Relaxed structures from a DFT study of interstitial Mo at the ⟨100⟩ edge dislocation in Mo (Im-3m)

They can include metastable forms and reference structures, such as a clean host or a free molecule. Learned potentials proposed many of the starting structures, and made any amorphous part.

The defect in the dipole's cell (Mo589), relaxed in PBEsol with the first 382 atoms held:
589
Lattice="33.1361 0 0 0.0801 30.9729 2.2131 0 0 8.8525" pbc="T T T"
Mo 2.434 0.115 2.214
Mo 5.752 0.269 2.214
Mo 12.323 0.321 2.215
Mo 9.05 0.395 2.215
Mo 30.522 2.029 2.214
Mo 17.471 2.063 2.214
Mo 0.67 2.172 2.214
Mo 3.99 2.324 2.214
Mo 14.122 2.3 2.215
Mo 7.349 2.524 2.214
Mo 10.694 2.629 2.215
Mo 22.416 4.029 2.215
Mo 25.617 4.036 2.215
Mo 19.206 4.133 2.215
Mo 28.83 4.128 2.214
Mo 15.973 4.303 2.215
Mo 32.056 4.253 2.214
Mo 2.166 4.386 2.214
Mo 5.458 4.538 2.214
Mo 12.685 4.525 2.216
Mo 8.857 4.796 2.215
Mo 24.039 6.228 2.215
Mo 20.884 6.273 2.215
Mo 27.196 6.273 2.215
Mo 17.724 6.394 2.215
Mo 30.359 6.372 2.214
Mo 0.39 6.494 2.215
Mo 3.573 6.622 2.215
Mo 11.289 6.626 2.218
Mo 14.548 6.554 2.215
Mo 6.757 6.777 2.215
Mo 19.416 8.543 2.215
Mo 22.511 8.459 2.215
Mo 25.614 8.457 2.215
Mo 28.721 8.528 2.214
Mo 31.82 8.642 2.214
Mo 16.344 8.687 2.215
Mo 1.76 8.773 2.214
Mo 13.34 8.846 2.216
Mo 4.787 8.926 2.214
Mo 7.712 9.121 2.216
Mo 10.466 9.086 2.216
Mo 21.018 10.728 2.215
Mo 24.078 10.677 2.214
Mo 27.144 10.715 2.214
Mo 30.202 10.817 2.214
Mo 17.98 10.856 2.215
Mo 0.104 10.951 2.214
Mo 14.979 11.032 2.215
Mo 3.113 11.105 2.214
Mo 12.019 11.245 2.215
Mo 6.087 11.284 2.215
Mo 9.059 11.44 2.216
Mo 22.566 12.93 2.214
Mo 25.606 12.921 2.214
Mo 19.54 13.039 2.215
Mo 28.644 13.005 2.214
Mo 31.664 13.139 2.214
Mo 16.539 13.212 2.215
Mo 1.531 13.295 2.214
Mo 13.554 13.409 2.215
Mo 4.524 13.46 2.214
Mo 7.526 13.598 2.215
Mo 10.556 13.59 2.215
Mo 33.128 15.487 2.214
Mo 2.993 15.645 2.214
Mo 15.066 15.583 2.214
Mo 6.005 15.781 2.215
Mo 9.036 15.83 2.215
Mo 12.066 15.757 2.214
Mo 1.456 17.835 2.215
Mo 13.58 17.935 2.214
Mo 4.477 17.969 2.215
Mo 10.555 18.044 2.214
Mo 7.514 18.054 2.215
Mo 2.918 20.157 2.215
Mo 12.102 20.246 2.214
Mo 5.977 20.26 2.215
Mo 9.043 20.297 2.214
Mo 4.4 22.446 2.214
Mo 7.506 22.517 2.214
Mo 10.61 22.515 2.213
Mo 2.761 24.602 2.214
Mo 5.925 24.702 2.214
Mo 9.081 24.747 2.214
Mo 12.236 24.702 2.214
Mo 4.29 26.847 2.214
Mo 7.504 26.938 2.214
Mo 10.705 26.945 2.214
Mo 2.599 28.945 2.214
Mo 5.874 29.08 2.214
Mo 12.366 29.101 2.214
Mo 9.124 29.161 2.214
Mo 0.778 0.038 4.427
Mo 4.091 0.192 4.427
Mo 13.983 0.196 4.428
Mo 7.407 0.346 4.428
Mo 10.68 0.395 4.428
Mo 32.161 2.1 4.427
Mo 2.322 2.247 4.427
Mo 15.801 2.174 4.428
Mo 5.661 2.414 4.427
Mo 12.339 2.514 4.428
Mo 9 2.595 4.428
Mo 24.013 4.018 4.428
Mo 20.811 4.069 4.428
Mo 27.222 4.077 4.428
Mo 17.583 4.215 4.428
Mo 30.44 4.188 4.428
Mo 0.538 4.319 4.428
Mo 14.342 4.405 4.428
Mo 3.791 4.456 4.427
Mo 7.144 4.661 4.428
Mo 10.455 4.899 4.429
Mo 22.459 6.238 4.428
Mo 25.615 6.241 4.428
Mo 19.301 6.326 4.428
Mo 28.774 6.317 4.427
Mo 31.938 6.432 4.428
Mo 16.128 6.475 4.428
Mo 1.97 6.557 4.427
Mo 12.932 6.615 4.43
Mo 5.148 6.69 4.428
Mo 8.415 6.878 4.427
Mo 24.06 8.447 4.428
Mo 20.96 8.493 4.428
Mo 27.167 8.486 4.428
Mo 17.872 8.609 4.428
Mo 30.271 8.582 4.427
Mo 0.225 8.705 4.427
Mo 3.281 8.844 4.428
Mo 14.824 8.769 4.429
Mo 11.86 8.926 4.429
Mo 6.259 9.002 4.428
Mo 9.098 9.301 4.43
Mo 22.546 10.692 4.428
Mo 25.611 10.685 4.427
Mo 19.496 10.786 4.428
Mo 28.675 10.76 4.427
Mo 16.474 10.94 4.428
Mo 31.725 10.88 4.427
Mo 1.613 11.026 4.427
Mo 13.495 11.123 4.428
Mo 4.602 11.191 4.428
Mo 7.555 11.398 4.428
Mo 10.557 11.389 4.429
Mo 24.086 12.912 4.427
Mo 21.05 12.973 4.428
Mo 27.127 12.953 4.427
Mo 18.036 13.118 4.428
Mo 30.156 13.068 4.427
Mo 0.031 13.216 4.427
Mo 15.046 13.31 4.428
Mo 3.028 13.378 4.427
Mo 6.022 13.54 4.428
Mo 12.062 13.508 4.428
Mo 9.043 13.622 4.428
Mo 31.628 15.407 4.428
Mo 16.56 15.487 4.427
Mo 1.492 15.567 4.427
Mo 4.498 15.715 4.428
Mo 13.567 15.676 4.427
Mo 7.518 15.821 4.428
Mo 10.553 15.811 4.428
Mo 33.089 17.759 4.428
Mo 2.965 17.906 4.428
Mo 15.084 17.856 4.427
Mo 5.994 18.022 4.428
Mo 12.071 18.002 4.427
Mo 9.035 18.062 4.428
Mo 1.396 20.094 4.428
Mo 4.446 20.214 4.428
Mo 13.624 20.189 4.427
Mo 7.51 20.289 4.427
Mo 10.575 20.283 4.427
Mo 2.85 22.392 4.428
Mo 5.954 22.488 4.427
Mo 9.06 22.527 4.427
Mo 12.161 22.481 4.427
Mo 4.346 24.657 4.427
Mo 7.506 24.734 4.427
Mo 10.661 24.736 4.427
Mo 2.68 26.786 4.427
Mo 5.898 26.898 4.427
Mo 12.31 26.905 4.427
Mo 9.107 26.956 4.427
Mo 0.96 28.874 4.427
Mo 4.24 29.016 4.427
Mo 14.005 29.014 4.428
Mo 7.503 29.132 4.427
Mo 10.745 29.151 4.428
Mo 2.434 0.115 6.641
Mo 5.753 0.269 6.64
Mo 12.323 0.321 6.641
Mo 9.05 0.395 6.641
Mo 30.522 2.029 6.641
Mo 17.471 2.063 6.641
Mo 0.67 2.172 6.641
Mo 3.99 2.324 6.64
Mo 14.122 2.3 6.641
Mo 7.349 2.524 6.641
Mo 10.694 2.629 6.641
Mo 22.416 4.029 6.641
Mo 25.617 4.036 6.641
Mo 19.206 4.133 6.641
Mo 28.83 4.128 6.641
Mo 15.973 4.303 6.641
Mo 32.056 4.253 6.641
Mo 2.166 4.386 6.641
Mo 5.458 4.538 6.64
Mo 12.685 4.525 6.642
Mo 8.857 4.797 6.641
Mo 24.039 6.228 6.641
Mo 20.884 6.273 6.641
Mo 27.196 6.273 6.641
Mo 17.724 6.394 6.641
Mo 30.359 6.372 6.64
Mo 0.39 6.494 6.641
Mo 3.573 6.622 6.641
Mo 11.289 6.626 6.643
Mo 14.548 6.554 6.642
Mo 6.757 6.777 6.641
Mo 19.416 8.543 6.641
Mo 22.511 8.459 6.641
Mo 25.614 8.457 6.641
Mo 28.721 8.528 6.641
Mo 31.82 8.642 6.64
Mo 16.344 8.687 6.642
Mo 1.76 8.773 6.64
Mo 13.34 8.846 6.643
Mo 4.787 8.926 6.641
Mo 7.712 9.121 6.642
Mo 10.466 9.086 6.643
Mo 21.018 10.728 6.641
Mo 24.078 10.677 6.641
Mo 27.144 10.715 6.64
Mo 30.202 10.817 6.64
Mo 17.98 10.856 6.641
Mo 0.104 10.951 6.64
Mo 14.979 11.032 6.641
Mo 3.113 11.105 6.64
Mo 12.019 11.245 6.641
Mo 6.087 11.284 6.641
Mo 9.059 11.44 6.642
Mo 22.566 12.93 6.641
Mo 25.606 12.921 6.64
Mo 19.54 13.039 6.641
Mo 28.644 13.005 6.64
Mo 31.664 13.139 6.64
Mo 16.539 13.212 6.641
Mo 1.531 13.295 6.64
Mo 13.554 13.409 6.641
Mo 4.524 13.46 6.64
Mo 7.526 13.598 6.641
Mo 10.556 13.59 6.641
Mo 33.128 15.487 6.64
Mo 2.993 15.645 6.641
Mo 15.066 15.583 6.64
Mo 6.005 15.781 6.641
Mo 9.036 15.83 6.641
Mo 12.066 15.757 6.641
Mo 1.456 17.835 6.641
Mo 13.58 17.935 6.64
Mo 4.477 17.969 6.641
Mo 10.555 18.044 6.64
Mo 7.514 18.054 6.641
Mo 2.918 20.157 6.641
Mo 12.102 20.246 6.64
Mo 5.977 20.26 6.641
Mo 9.043 20.297 6.64
Mo 4.4 22.446 6.641
Mo 7.506 22.517 6.64
Mo 10.61 22.515 6.64
Mo 2.761 24.602 6.641
Mo 5.925 24.702 6.64
Mo 9.081 24.747 6.64
Mo 12.236 24.702 6.64
Mo 4.29 26.847 6.64
Mo 7.504 26.938 6.64
Mo 10.705 26.945 6.64
Mo 2.599 28.945 6.64
Mo 5.874 29.08 6.64
Mo 12.366 29.101 6.641
Mo 9.124 29.161 6.64
Mo 0.778 0.038 8.854
Mo 4.091 0.192 8.854
Mo 13.983 0.196 8.854
Mo 7.407 0.346 8.854
Mo 10.68 0.395 8.855
Mo 32.161 2.1 8.854
Mo 2.322 2.247 8.854
Mo 15.801 2.174 8.855
Mo 5.661 2.414 8.854
Mo 12.339 2.514 8.855
Mo 9 2.595 8.855
Mo 24.013 4.018 8.855
Mo 20.811 4.069 8.854
Mo 27.222 4.077 8.854
Mo 17.583 4.215 8.854
Mo 30.44 4.188 8.854
Mo 0.538 4.319 8.854
Mo 14.341 4.405 8.855
Mo 3.791 4.456 8.854
Mo 7.144 4.661 8.855
Mo 10.456 4.897 8.856
Mo 22.459 6.238 8.855
Mo 25.615 6.241 8.855
Mo 19.301 6.326 8.855
Mo 28.774 6.317 8.854
Mo 31.938 6.432 8.855
Mo 16.128 6.475 8.855
Mo 1.97 6.557 8.854
Mo 12.932 6.615 8.857
Mo 5.148 6.69 8.855
Mo 8.415 6.878 8.854
Mo 24.06 8.447 8.855
Mo 20.96 8.493 8.855
Mo 27.167 8.486 8.854
Mo 17.872 8.609 8.855
Mo 30.271 8.582 8.854
Mo 0.225 8.705 8.854
Mo 3.281 8.844 8.854
Mo 14.824 8.769 8.856
Mo 11.86 8.926 8.856
Mo 6.259 9.002 8.855
Mo 9.098 9.301 8.856
Mo 22.546 10.692 8.854
Mo 25.611 10.685 8.854
Mo 19.496 10.786 8.855
Mo 28.675 10.76 8.854
Mo 16.474 10.94 8.855
Mo 31.725 10.88 8.854
Mo 1.613 11.026 8.854
Mo 13.495 11.123 8.855
Mo 4.602 11.192 8.854
Mo 7.555 11.398 8.854
Mo 10.557 11.389 8.855
Mo 24.086 12.912 8.854
Mo 21.05 12.973 8.854
Mo 27.127 12.953 8.854
Mo 18.036 13.118 8.855
Mo 30.156 13.068 8.854
Mo 0.031 13.216 8.854
Mo 15.046 13.31 8.855
Mo 3.028 13.378 8.854
Mo 6.022 13.54 8.855
Mo 12.062 13.508 8.855
Mo 9.043 13.622 8.855
Mo 31.628 15.407 8.854
Mo 16.56 15.487 8.854
Mo 1.492 15.567 8.854
Mo 4.498 15.715 8.855
Mo 13.567 15.676 8.854
Mo 7.518 15.821 8.855
Mo 10.553 15.811 8.854
Mo 33.089 17.759 8.855
Mo 2.965 17.906 8.854
Mo 15.084 17.856 8.854
Mo 5.994 18.022 8.855
Mo 12.071 18.002 8.854
Mo 9.035 18.062 8.854
Mo 1.396 20.094 8.855
Mo 4.446 20.214 8.854
Mo 13.624 20.189 8.854
Mo 7.51 20.289 8.854
Mo 10.575 20.283 8.854
Mo 2.85 22.392 8.854
Mo 5.954 22.488 8.854
Mo 9.06 22.527 8.854
Mo 12.161 22.481 8.854
Mo 4.346 24.657 8.854
Mo 7.506 24.734 8.854
Mo 10.661 24.736 8.853
Mo 2.68 26.786 8.854
Mo 5.898 26.898 8.854
Mo 12.31 26.905 8.854
Mo 9.107 26.956 8.854
Mo 0.96 28.874 8.854
Mo 4.24 29.016 8.854
Mo 14.005 29.014 8.854
Mo 7.503 29.132 8.854
Mo 10.745 29.151 8.854
Mo 21.671 24.226 2.114
Mo 23.953 26.272 2.059
Mo 15.67 0.065 2.214
Mo 24.005 1.816 2.214
Mo 20.755 1.893 2.214
Mo 27.247 1.887 2.214
Mo 24.087 15.145 2.215
Mo 21.059 15.214 2.214
Mo 27.116 15.193 2.214
Mo 30.128 15.327 2.214
Mo 18.055 15.384 2.215
Mo 22.57 17.383 2.212
Mo 25.596 17.377 2.211
Mo 28.6 17.512 2.216
Mo 19.565 17.551 2.214
Mo 31.592 17.674 2.215
Mo 16.579 17.757 2.215
Mo 24.075 19.547 2.208
Mo 21.095 19.689 2.213
Mo 27.051 19.677 2.207
Mo 18.132 19.927 2.216
Mo 30.02 19.862 2.215
Mo 33.023 20.019 2.215
Mo 15.134 20.113 2.214
Mo 22.641 21.81 2.197
Mo 25.466 21.827 2.17
Mo 28.374 22.039 2.213
Mo 19.754 22.083 2.214
Mo 31.382 22.194 2.214
Mo 1.31 22.331 2.215
Mo 16.757 22.279 2.215
Mo 13.698 22.43 2.214
Mo 26.478 24.22 2.151
Mo 29.609 24.344 2.217
Mo 18.529 24.41 2.212
Mo 32.751 24.48 2.213
Mo 15.383 24.58 2.215
Mo 27.724 26.444 2.219
Mo 20.436 26.457 2.206
Mo 30.973 26.592 2.216
Mo 1.072 26.723 2.215
Mo 17.151 26.673 2.215
Mo 13.914 26.843 2.214
Mo 22.355 28.446 2.213
Mo 25.771 28.427 2.22
Mo 29.143 28.649 2.218
Mo 18.993 28.688 2.215
Mo 32.455 28.806 2.215
Mo 15.648 28.912 2.214
Mo 24.075 30.58 2.218
Mo 20.782 30.699 2.221
Mo 27.359 30.681 2.224
Mo 17.432 30.918 2.215
Mo 30.681 30.861 2.216
Mo 24.051 24.067 3.15
Mo 22.383 1.837 4.425
Mo 25.623 1.836 4.425
Mo 19.113 1.974 4.426
Mo 28.878 1.955 4.427
Mo 22.571 15.164 4.427
Mo 25.604 15.154 4.426
Mo 19.555 15.292 4.428
Mo 28.623 15.256 4.426
Mo 24.083 17.36 4.426
Mo 27.101 17.435 4.426
Mo 21.064 17.456 4.426
Mo 30.093 17.592 4.427
Mo 18.075 17.654 4.427
Mo 22.578 19.591 4.425
Mo 25.578 19.581 4.425
Mo 19.626 19.833 4.425
Mo 28.525 19.789 4.426
Mo 31.514 19.943 4.426
Mo 16.641 20.027 4.426
Mo 24.078 21.723 4.425
Mo 21.278 22.024 4.424
Mo 26.864 21.996 4.425
Mo 29.859 22.121 4.426
Mo 18.286 22.191 4.424
Mo 32.905 22.267 4.427
Mo 15.24 22.362 4.426
Mo 20.135 24.31 4.424
Mo 28.026 24.275 4.424
Mo 31.171 24.414 4.426
Mo 1.189 24.543 4.427
Mo 16.975 24.499 4.425
Mo 13.813 24.65 4.426
Mo 25.798 26.139 4.424
Mo 22.337 26.167 4.422
Mo 29.341 26.512 4.426
Mo 18.807 26.562 4.425
Mo 32.59 26.657 4.427
Mo 15.535 26.761 4.427
Mo 24.074 28.328 4.426
Mo 20.729 28.521 4.425
Mo 27.406 28.499 4.426
Mo 30.797 28.73 4.427
Mo 17.322 28.801 4.427
Mo 22.442 30.613 4.426
Mo 25.709 30.604 4.427
Mo 19.12 30.8 4.427
Mo 29.013 30.77 4.427
Mo 32.339 30.938 4.427
Mo 24.051 24.068 5.697
Mo 15.669 0.065 6.641
Mo 24.006 1.818 6.64
Mo 20.756 1.891 6.641
Mo 27.247 1.884 6.641
Mo 24.087 15.145 6.638
Mo 21.059 15.214 6.64
Mo 27.116 15.193 6.639
Mo 30.127 15.327 6.641
Mo 18.055 15.384 6.64
Mo 22.571 17.383 6.639
Mo 25.596 17.378 6.641
Mo 28.6 17.511 6.637
Mo 19.565 17.551 6.638
Mo 31.592 17.675 6.64
Mo 16.579 17.756 6.639
Mo 24.075 19.548 6.641
Mo 21.095 19.69 6.636
Mo 27.051 19.677 6.644
Mo 18.132 19.926 6.636
Mo 30.02 19.862 6.638
Mo 33.023 20.019 6.64
Mo 15.134 20.113 6.639
Mo 28.373 22.039 6.637
Mo 19.754 22.083 6.634
Mo 31.382 22.194 6.639
Mo 1.31 22.331 6.641
Mo 16.757 22.279 6.636
Mo 13.698 22.43 6.639
Mo 29.609 24.344 6.635
Mo 18.528 24.41 6.637
Mo 32.751 24.48 6.639
Mo 15.382 24.58 6.637
Mo 27.723 26.443 6.632
Mo 20.437 26.458 6.644
Mo 30.973 26.592 6.637
Mo 1.072 26.723 6.64
Mo 17.152 26.673 6.637
Mo 13.914 26.843 6.64
Mo 22.356 28.446 6.638
Mo 25.769 28.426 6.632
Mo 29.143 28.648 6.636
Mo 18.992 28.688 6.636
Mo 32.455 28.806 6.639
Mo 15.648 28.912 6.64
Mo 24.075 30.581 6.635
Mo 20.782 30.699 6.632
Mo 27.358 30.681 6.63
Mo 17.432 30.919 6.639
Mo 30.681 30.861 6.638
Mo 22.641 21.813 6.651
Mo 25.465 21.828 6.68
Mo 21.669 24.225 6.729
Mo 26.48 24.221 6.697
Mo 23.952 26.271 6.79
Mo 24.712 24.227 8.848
Mo 20.075 24.3 8.85
Mo 22.383 1.837 8.856
Mo 25.623 1.836 8.856
Mo 19.113 1.974 8.855
Mo 28.878 1.955 8.855
Mo 22.57 15.162 8.853
Mo 25.605 15.153 8.852
Mo 19.554 15.29 8.853
Mo 28.624 15.256 8.853
Mo 24.083 17.355 8.852
Mo 27.101 17.432 8.852
Mo 21.062 17.453 8.852
Mo 30.096 17.591 8.853
Mo 18.072 17.652 8.853
Mo 22.574 19.576 8.85
Mo 25.566 19.589 8.852
Mo 19.616 19.818 8.852
Mo 28.534 19.772 8.852
Mo 31.517 19.94 8.853
Mo 16.638 20.022 8.853
Mo 24.021 21.739 8.851
Mo 21.212 21.977 8.85
Mo 26.902 21.969 8.852
Mo 29.869 22.119 8.852
Mo 18.259 22.18 8.851
Mo 32.909 22.265 8.854
Mo 15.231 22.361 8.852
Mo 28.046 24.274 8.851
Mo 31.177 24.414 8.852
Mo 1.191 24.543 8.853
Mo 16.958 24.496 8.852
Mo 13.808 24.65 8.852
Mo 22.13 26.268 8.851
Mo 26.082 26.33 8.851
Mo 29.367 26.519 8.853
Mo 18.784 26.573 8.851
Mo 32.593 26.658 8.853
Mo 15.531 26.762 8.853
Mo 24.079 28.393 8.852
Mo 20.684 28.567 8.852
Mo 27.479 28.56 8.853
Mo 30.806 28.734 8.853
Mo 17.314 28.807 8.853
Mo 22.435 30.625 8.853
Mo 25.718 30.617 8.853
Mo 19.113 30.81 8.853
Mo 29.025 30.779 8.853
Mo 32.341 30.938 8.853

The defect in the perfect supercell (Mo253), relaxed in PBEsol with the first 46 atoms held:
253
Lattice="21.9088 0 0 10.9544 19.9182 0 0 0 8.8525" pbc="T T T"
Mo 10.954 2.213 0
Mo 10.954 6.639 0
Mo 6.26 8.853 0
Mo 9.39 8.853 0
Mo 12.519 8.853 0
Mo 17.214 11.066 0
Mo 20.344 11.066 0
Mo 23.474 11.066 0
Mo 21.909 13.279 0
Mo 21.909 17.705 0
Mo 10.954 0 2.213
Mo 10.954 4.426 2.213
Mo 9.39 6.639 2.213
Mo 12.519 6.639 2.213
Mo 7.825 8.853 2.213
Mo 10.954 8.853 2.213
Mo 14.084 8.853 2.213
Mo 18.779 11.066 2.213
Mo 21.909 11.066 2.213
Mo 25.039 11.066 2.213
Mo 20.344 13.279 2.213
Mo 23.474 13.279 2.213
Mo 21.909 15.492 2.213
Mo 10.954 2.213 4.426
Mo 10.954 6.639 4.426
Mo 6.26 8.853 4.426
Mo 9.39 8.853 4.426
Mo 12.519 8.853 4.426
Mo 17.214 11.066 4.426
Mo 20.344 11.066 4.426
Mo 23.474 11.066 4.426
Mo 21.909 13.279 4.426
Mo 21.909 17.705 4.426
Mo 10.954 0 6.639
Mo 10.954 4.426 6.639
Mo 9.39 6.639 6.639
Mo 12.519 6.639 6.639
Mo 7.825 8.853 6.639
Mo 10.954 8.853 6.639
Mo 14.084 8.853 6.639
Mo 18.779 11.066 6.639
Mo 21.909 11.066 6.639
Mo 25.039 11.066 6.639
Mo 20.344 13.279 6.639
Mo 23.474 13.279 6.639
Mo 21.909 15.492 6.639
Mo 12.509 0.001 0.008
Mo 15.611 -0.001 0.036
Mo 14.071 2.22 0.015
Mo 17.186 2.237 0.029
Mo 20.347 2.231 0.007
Mo 12.516 4.43 0.005
Mo 15.64 4.439 0.013
Mo 18.776 4.449 0.01
Mo 3.161 4.491 0
Mo 21.898 4.482 0.001
Mo 14.081 6.644 0.004
Mo 17.208 6.651 0.007
Mo 20.341 6.659 0.006
Mo 23.477 6.668 0.004
Mo 15.647 8.856 0.002
Mo 18.777 8.86 0.004
Mo 7.823 11.055 0.002
Mo 10.956 11.055 0.001
Mo 26.602 11.066 0.002
Mo 25.032 13.274 0.003
Mo 28.155 13.257 0.006
Mo 29.703 15.429 0
Mo 23.467 15.488 0.003
Mo 26.587 15.476 0.01
Mo 25.024 17.699 0.016
Mo 28.131 17.676 0.022
Mo 29.628 19.91 0.043
Mo 1.655 2.425 0.065
Mo 32.126 19.669 0.813
Mo 4.761 0.004 2.141
Mo 1.599 0.004 2.153
Mo 7.848 0.001 2.195
Mo 14.064 0 2.232
Mo 6.288 2.23 2.191
Mo 9.397 2.218 2.208
Mo 12.511 2.217 2.22
Mo 15.622 2.228 2.237
Mo 21.91 2.235 2.21
Mo 3.179 2.256 2.194
Mo 18.711 2.289 2.241
Mo 7.834 4.436 2.208
Mo 14.077 4.434 2.221
Mo 20.343 4.446 2.221
Mo 4.712 4.454 2.209
Mo 17.203 4.452 2.227
Mo 23.48 4.482 2.233
Mo 15.645 6.646 2.221
Mo 6.267 6.65 2.21
Mo 18.775 6.652 2.219
Mo 21.905 6.662 2.215
Mo 25.045 6.662 2.215
Mo 17.213 8.857 2.217
Mo 20.343 8.862 2.216
Mo 23.474 8.864 2.213
Mo 26.606 8.861 2.214
Mo 6.258 11.058 2.215
Mo 9.389 11.056 2.213
Mo 12.522 11.058 2.212
Mo 15.65 11.062 2.21
Mo 7.817 13.258 2.218
Mo 10.953 13.258 2.216
Mo 14.09 13.265 2.204
Mo 17.216 13.274 2.206
Mo 26.596 13.273 2.22
Mo 9.38 15.448 2.225
Mo 12.527 15.459 2.2
Mo 15.657 15.479 2.195
Mo 18.786 15.485 2.204
Mo 25.031 15.485 2.22
Mo 28.162 15.476 2.218
Mo 14.098 17.687 2.168
Mo 17.232 17.694 2.187
Mo 20.349 17.7 2.207
Mo 23.467 17.702 2.219
Mo 26.588 17.693 2.235
Mo 29.717 17.686 2.227
Mo 17.145 0.003 2.264
Mo 10.95 17.613 2.259
Mo 20.007 0.082 2.742
Mo 3.286 0.009 4.206
Mo 0.001 0 4.423
Mo 6.304 0 4.391
Mo 9.4 -0.001 4.416
Mo 12.508 0.001 4.437
Mo 1.586 2.249 4.377
Mo 4.733 2.245 4.404
Mo 7.839 2.221 4.414
Mo 14.071 2.222 4.441
Mo 3.141 4.446 4.422
Mo 6.274 4.442 4.42
Mo 9.395 4.43 4.423
Mo 12.515 4.431 4.43
Mo 15.64 4.441 4.44
Mo 18.771 4.45 4.446
Mo 21.912 4.457 4.415
Mo 7.83 6.644 4.423
Mo 14.081 6.643 4.431
Mo 4.702 6.653 4.424
Mo 17.211 6.651 4.437
Mo 20.341 6.655 4.43
Mo 23.479 6.664 4.429
Mo 15.648 8.855 4.428
Mo 18.777 8.86 4.428
Mo 21.907 8.864 4.426
Mo 25.039 8.863 4.425
Mo 7.824 11.056 4.428
Mo 10.956 11.055 4.426
Mo 14.085 11.06 4.424
Mo 26.603 11.066 4.428
Mo 9.385 13.255 4.423
Mo 12.522 13.264 4.422
Mo 15.652 13.269 4.416
Mo 18.782 13.276 4.421
Mo 25.033 13.275 4.429
Mo 28.162 13.266 4.429
Mo 10.951 15.462 4.438
Mo 14.092 15.469 4.407
Mo 17.223 15.479 4.413
Mo 20.348 15.487 4.423
Mo 23.468 15.489 4.429
Mo 26.589 15.476 4.433
Mo 29.722 15.473 4.431
Mo 12.531 17.646 4.387
Mo 15.684 17.675 4.387
Mo 18.792 17.697 4.412
Mo 25.023 17.697 4.439
Mo 15.604 0.001 4.462
Mo 17.178 2.245 4.466
Mo 20.333 2.273 4.466
Mo 28.129 17.673 4.45
Mo 31.277 17.671 4.476
Mo 29.571 19.909 4.658
Mo 12.84 19.841 6.124
Mo 4.761 -0.001 6.589
Mo 7.844 0.001 6.621
Mo 3.147 2.233 6.625
Mo 6.275 2.226 6.618
Mo 9.396 2.216 6.633
Mo 12.514 2.218 6.646
Mo 21.914 2.303 6.594
Mo 4.701 4.442 6.635
Mo 7.832 4.434 6.633
Mo 14.077 4.434 6.649
Mo 23.482 4.47 6.627
Mo 6.267 6.646 6.633
Mo 15.647 6.646 6.647
Mo 18.773 6.655 6.648
Mo 21.91 6.66 6.637
Mo 25.046 6.661 6.635
Mo 17.212 8.859 6.643
Mo 20.341 8.861 6.64
Mo 23.474 8.863 6.64
Mo 26.606 8.861 6.638
Mo 6.258 11.057 6.639
Mo 9.389 11.055 6.639
Mo 12.52 11.057 6.637
Mo 15.649 11.063 6.637
Mo 7.819 13.257 6.638
Mo 10.959 13.257 6.638
Mo 14.088 13.268 6.634
Mo 17.218 13.273 6.632
Mo 26.597 13.269 6.644
Mo 9.383 15.437 6.619
Mo 12.521 15.473 6.632
Mo 15.66 15.468 6.626
Mo 18.786 15.485 6.632
Mo 25.029 15.482 6.645
Mo 28.151 15.465 6.644
Mo 14.151 17.634 6.611
Mo 10.955 17.683 6.64
Mo 17.241 17.692 6.615
Mo 20.352 17.702 6.632
Mo 23.466 17.701 6.645
Mo 14.06 -0.001 6.658
Mo 15.631 2.226 6.666
Mo 18.766 2.232 6.686
Mo 17.206 4.441 6.658
Mo 20.336 4.46 6.653
Mo 26.574 17.689 6.663
Mo 29.685 17.662 6.659
Mo 28.1 19.915 6.716
Mo 31.269 19.915 6.702
Mo 0.728 0.249 8.06
Mo 3.235 0.009 8.811
Mo 6.297 0.002 8.817
Mo 9.4 -0.001 8.845
Mo 4.733 2.243 8.831
Mo 7.839 2.219 8.837
Mo 6.276 4.443 8.843
Mo 9.396 4.43 8.85
Mo 7.831 6.645 8.85
Mo 4.708 6.662 8.847
Mo 14.085 11.06 8.849
Mo 9.386 13.252 8.849
Mo 12.522 13.261 8.846
Mo 15.654 13.27 8.846
Mo 18.782 13.275 8.848
Mo 14.087 15.472 8.843
Mo 17.222 15.481 8.84
Mo 20.347 15.488 8.848
Mo 31.212 17.496 8.786
Mo 12.516 17.689 8.845
Mo 15.677 17.683 8.824
Mo 18.792 17.7 8.838
Mo 21.907 8.864 8.851
Mo 25.04 8.863 8.851
Mo 10.965 15.437 8.851
